DFT results

With HSE12, we obtain for rhombohedral MgSc2O [R-3m] a mean atomic volume of 17.1 A^3/atom.